compound	functional	result
O-doped Ru (10-14) GB (model 2, interstitial site 2)	LDA (VASP, on a learned potential's structure, relaxed ang: 3)	average segregation energy per defect -2.46 eV
Σ7(123) grain boundary in Mo with a vacancy at the compressed site (2× supercell)	r²SCAN	average segregation energy per defect -1.54 eV; EGB 2.664 J/m2; volume expansion per unit boundary area 0.358 angstrom; GB resistance-area product (RA) 0.932 fΩ m²
a Σ3(112) grain boundary in Mo with S for its roomy atom	LDA (Quantum ESPRESSO, on a learned potential's structure, mesh ang: 32)	average segregation energy per defect -0.96 eV; EGB -0.62 J/m2
Cu Σ11(113) GB (2× supercell) with S substituted at its most open site	PET-MAD (a learned potential)	average segregation energy per defect -0.12 eV; EGB 0.26 J/m2; volume expansion per unit boundary area 0.835 angstrom